At the r2SCAN+rVV10 level, a stack of two WSSe monolayers with opposing dipoles (Se-W-S/S-W-Se) in the AbA BcB arrangement (sites lettered from the bottom, anions in capitals, doped by two symmetric gates, carriers at 300 K, atoms held fixed, steps are vacuum above minus below, each extrapolated to the plane midway between the outermost atoms) (remark: this method missed its lab check) shows an out-of-plane potential step at electron sheet concentration n_s = 3×10¹³ cm⁻² of -15.9 mV. At the DFT-LDA level, an R-stacked bilayer of trigonal prismatic WS₂ with the top-layer anions directly above the bottom-layer metal atoms (sites lettered from the bottom, anions in capitals, doped by two symmetric gates, carriers at 300 K, atoms held fixed, steps are vacuum above minus below, each extrapolated to the plane midway between the outermost atoms) (remark: the same calculation in r2SCAN+rVV10 missed its lab check) shows an out-of-plane potential step at electron sheet concentration n_s = 3×10¹³ cm⁻² of -37.7 mV. At the rev-vdW-DF2 with spin-orbit coupling level, a 3-layer stack of InSe in AbbA BccB AbbA stacking (sites lettered from the bottom, anions in capitals, doped by two symmetric gates, carriers at 300 K, atoms held fixed, steps are vacuum above minus below, each extrapolated to the plane midway between the outermost atoms) (remark: the same calculation in r2SCAN+rVV10 missed its lab check) shows an out-of-plane potential step at electron sheet concentration n_s = 3×10¹³ cm⁻² of 0.0 mV. At the r2SCAN+rVV10 level, a 4-layer stack of H-MoTe2 in AbA BcB AbA BcB stacking (sites lettered from the bottom, anions in capitals, doped by two symmetric gates, carriers at 300 K, atoms held fixed, steps are vacuum above minus below, each extrapolated to the plane midway between the outermost atoms) (remark: this method missed its lab check) shows an out-of-plane potential step at electron sheet concentration n_s = 3×10¹³ cm⁻² of -21.6 mV. According to DFT-LDA, AbBcBbA BcCaCcB-stacked bilayer MoSi₂N₄ with parallel layer orientation (sites lettered from the bottom, anions in capitals, doped by two symmetric gates, carriers at 300 K, atoms held fixed, steps are vacuum above minus below, each extrapolated to the plane midway between the outermost atoms) (remark: the same calculation in r2SCAN+rVV10 missed its lab check) has an out-of-plane potential step at electron sheet concentration n_s = 3×10¹³ cm⁻² of 19.5 mV. According to DFT-LDA, a bilayer of MoSSe (Se-Mo-S from the bottom) on MoSSe (S-Mo-Se from the bottom) in AbA BcB stacking (sites lettered from the bottom, anions in capitals, doped by two symmetric gates, carriers at 300 K, atoms held fixed, steps are vacuum above minus below, each extrapolated to the plane midway between the outermost atoms) (remark: the same calculation in r2SCAN+rVV10 missed its lab check) has an out-of-plane potential step at electron sheet concentration n_s = 3×10¹³ cm⁻² of -26.9 mV. At the rev-vdW-DF2 with spin-orbit coupling level, a 3-layer MoS₂ slab with the stacking sequence AbA BcB CaC (sites lettered from the bottom, anions in capitals, doped by two symmetric gates, carriers at 300 K, atoms held fixed, steps are vacuum above minus below, each extrapolated to the plane midway between the outermost atoms) (remark: the same calculation in r2SCAN+rVV10 missed its lab check) shows an out-of-plane potential step at electron sheet concentration n_s = 3×10¹³ cm⁻² of -35.4 mV. According to DFT-LDA, a parallel bilayer of WSi2N4 in AbBcBbA BcCaCcB stacking (sites lettered from the bottom, anions in capitals, doped by two symmetric gates, carriers at 300 K, atoms held fixed, steps are vacuum above minus below, each extrapolated to the plane midway between the outermost atoms) (remark: the same calculation in r2SCAN+rVV10 missed its lab check) has an out-of-plane potential step at electron sheet concentration n_s = 3×10¹³ cm⁻² of -9.4 mV. At the rev-vdW-DF2 level, a 3-layer stack of WSe2 in AbA CaC AbA stacking (sites lettered from the bottom, anions in capitals, doped by two symmetric gates, carriers at 300 K, atoms held fixed, steps are vacuum above minus below, each extrapolated to the plane midway between the outermost atoms) (remark: the same calculation in r2SCAN+rVV10 missed its lab check) shows an out-of-plane potential step at electron sheet concentration n_s = 3×10¹³ cm⁻² of 0.0 mV. According to r2SCAN+rVV10, a bilayer of α-In2Se3 (fourfold side down) on α-In2Se3 (fourfold side up) in AcBbA BcCaB stacking (sites lettered from the bottom, anions in capitals, doped by two symmetric gates, carriers at 300 K, atoms held fixed, steps are vacuum above minus below, each extrapolated to the plane midway between the outermost atoms) (remark: this method missed its lab check) has an out-of-plane potential step at electron sheet concentration n_s = 3×10¹³ cm⁻² of -9.7 mV. According to DFT-LDA, a parallel bilayer of MoSe2 on WSe2 in AbA BcB stacking (sites lettered from the bottom, anions in capitals, strained to a common lattice, doped by two symmetric gates, carriers at 300 K, atoms held fixed, steps are vacuum above minus below, each extrapolated to the plane midway between the outermost atoms) (remark: the same calculation in r2SCAN+rVV10 missed its lab check) has an out-of-plane potential step at electron sheet concentration n_s = 3×10¹³ cm⁻² of -150.3 mV. At the DFT-LDA level, an H-type MoS₂/WS₂ heterobilayer with AbA/CbC stacking (bottom/top) (sites lettered from the bottom, anions in capitals, strained to a common lattice, doped by two symmetric gates, carriers at 300 K, atoms held fixed, steps are vacuum above minus below, each extrapolated to the plane midway between the outermost atoms) (remark: the same calculation in r2SCAN+rVV10 missed its lab check) shows an out-of-plane potential step at electron sheet concentration n_s = 3×10¹³ cm⁻² of 139.2 mV.